* anatase (titanium(IV) oxide), chromium dopant on a titanium site, charge -1, spin 3/2, about D2d symmetry, nucleus: Cr with 6 O at 1.97 to 1.98 Å, part of the defect and with the most spin: HSE (remark: transition-metal guests' couplings missed their lab check; the orbital term is left out, and may be large) ⁵³Cr principal hyperfine coupling constant (smallest in magnitude) 31.6 MHz, second-strongest principal component of the chromium-53 hyperfine interaction 31.9 MHz, largest-magnitude principal HFCC Aii(⁵³Cr) 31.9 MHz, core-polarisation term in a_iso(⁵³Cr) 54.1 MHz